{"formula": "cubic NiAgAs", "sg": "F-43m", "xc": "DFT-r2SCAN", "volume [Å³/atom]": 16.3}
{"formula": "hexagonal Ti2GeN", "sg": "P63/mmc", "xc": "SevenNet-l3i5 (machine-learned potential)", "C44 [GPa]": 64.99, "Poisson's ratio (Hill)": 0.304, "polycrystalline longitudinal sound velocity [km s⁻¹]": 6.636, "polycrystalline transverse sound velocity [km s⁻¹]": 3.518, "Debye temperature (elastic) [K]": 498.8}